Simulation summary

ZrPbS (P4/nmm), -1.5% biaxial strain in the (001) plane by r2SCAN+rVV10 (remark: doubtful: it includes the strain energy of another functional's geometry) -> energy relative to the unstrained structure 12.64 meV per atom
Ge15Si (Pm), -1.5% uniaxial strain along [010] by GFN1-xTB (tight binding) -> energy relative to the unstrained structure 1.631 meV per atom, σ_uniaxial (tensile > 0) -1.457 GPa
bismuth telluride BiTe (Fm3̄m), (110) in-plane biaxial strain of +1.5%, no out-of-plane cell relaxation by PET-OMAD-S (machine-learned potential) -> energy relative to the unstrained structure 4.988 meV per atom, mean in-plane stress σ_∥ (positive = tensile) 1.475 GPa
zirconium oxide ZrO₂ (P4₂/nmc), +1.2% [110] uniaxial strain by LDA -> energy relative to the unstrained structure 2.233 meV per atom, σ_uniaxial (tensile > 0) 5.526 GPa
AlIn₅N₄P₂ (Cm), +1.2% [100] uniaxial strain by GGA-PBE -> energy relative to the unstrained structure 0.870 meV per atom, σ_uniaxial (tensile > 0) 1.359 GPa
CaMg2Sb2 (P-3m1), +1.2% biaxial strain in the (10-10) plane by PET-MAD-S 1.6 (machine-learned potential) -> energy relative to the unstrained structure 1.868 meV per atom, mean in-plane stress σ_∥ (positive = tensile) 0.891 GPa
Pb₂GeS₃ (P3̄m1), (0001) in-plane biaxial strain of +2.4%, no out-of-plane cell relaxation by SevenNet-l3i5 (machine-learned potential) -> energy relative to the unstrained structure 10.98 meV per atom, mean in-plane stress σ_∥ (positive = tensile) 2.833 GPa
CuNbO3 (R-3c), +2% biaxial strain in the (0001) plane, other dimensions held by GGA-PBE -> energy relative to the unstrained structure 12.05 meV per atom